Calculated properties

HSE06-D3(BJ)//r²SCAN+rVV10 predicts that the reaction O-H* + Zr(NMe2)4 → O-Zr(NMe2)3* + HNMe2 (first ligand exchange) on amorphous SiO2 with a surface OH density of 4.1 nm⁻² (simulation cell of area 1.45 nm²) (remark: one patch of a glass that a learned potential made) has a computed E_LUMO − E_HOMO of the thin slab before the step (surface states counted) of 7.32 eV, a slab HOMO energy vs. vacuum before reaction of -9.10 eV and an energy of the slab's lowest unoccupied state relative to the vacuum level before reaction of -1.78 eV.

HSE06-D3(BJ)//r²SCAN+rVV10 predicts that the reaction N-H* + N-Sn(NMe2)3* → (N)2Sn(NMe2)2* + HNMe2 (later ligand exchange; following N-H* + Sn(NMe2)4 → N-Sn(NMe2)3* + HNMe2; the grafted Sn is bonded to one NH of the surface) on β-Si3N4(0001) (NH2: 6.0/nm², NH: 6.0/nm²) (simulation cell of area 1.50 nm²) has a computed E_LUMO − E_HOMO of the thin slab before the step (surface states counted) of 4.04 eV, a slab HOMO energy vs. vacuum before reaction of -4.88 eV, an energy of the slab's lowest unoccupied state relative to the vacuum level before reaction of -0.84 eV and a computed thin-slab band gap including surface states at the transition state of 3.95 eV.

HSE06-D3(BJ)//r²SCAN+rVV10 gives the reaction O-H* + (O)2Zr(NEtMe)2* → (O)3Zr(NEtMe)* + HNEtMe (later ligand exchange; following O-H* + Zr(NEtMe)4 → O-Zr(NEtMe)3* + HNEtMe and then O-H* + O-Zr(NEtMe)3* → (O)2Zr(NEtMe)2* + HNEtMe; the grafted Zr is bonded to two O and one OH of the surface) on hydroxylated α-Al2O3(0001), with 15.3 bridging OH per nm² (1.37 nm² cell) a computed E_LUMO − E_HOMO of the thin slab before the step (surface states counted) of 4.10 eV, a slab HOMO energy vs. vacuum before reaction of -4.96 eV, an energy of the slab's lowest unoccupied state relative to the vacuum level before reaction of -0.86 eV, a computed thin-slab band gap including surface states at the transition state of 4.42 eV, a computed thin-slab Eg including surface states after reaction and desorption of any gaseous byproduct of 4.44 eV and a top of the slab's occupied states referenced to vacuum after the step once any gaseous product has left of -5.30 eV.

HSE06-D3(BJ)//r²SCAN+rVV10 gives the reaction Si-H* + TaCl5 → Si-Cl* + TaHCl4 (ligand's swap with surface hydrogen) on Si(100)-(2×1), with one H on each dimer atom (1.18 nm² cell) (remark: its k-points omit Γ, so the gap may be too wide) a computed E_LUMO − E_HOMO of the thin slab before the step (surface states counted) of 2.12 eV, a slab HOMO energy vs. vacuum before reaction of -5.50 eV, an energy of the slab's lowest unoccupied state relative to the vacuum level before reaction of -3.38 eV, a computed thin-slab band gap including surface states at the transition state of 1.70 eV, a computed thin-slab Eg including surface states after reaction and desorption of any gaseous byproduct of 2.10 eV and a top of the slab's occupied states referenced to vacuum after the step once any gaseous product has left of -5.72 eV.